DFT results

[r²SCAN with a full core hole] amorphous indium gallium zinc oxide with an atomic ratio of In:Ga:Zn = 3:1:1, O atom (neighbours Ga at 1.91 Å (which has 5 O), In at 2.07 Å (5 O), In at 2.15 Å (6 O)), pristine structure from quench run 5, 1 eV line broadening, absolute energy scale set by the measured peak of ZnO (remark: such values missed their lab check; a learned potential made the glass): 5th peak energy in O K-XANES (of 5 peaks) = 543.1 eV
[r2SCAN meta-GGA] monoclinic hafnium(IV) oxide, zirconium atom occupying a hafnium lattice site paired with a tantalum atom occupying a hafnium lattice site, charge state +1 (remark: such values missed their lab check, which had only other elements): Hf 4f binding energy shift relative to defect-free bulk in the initial-state approximation (single atom 3.0 Å from the defect centre) = 0.29 eV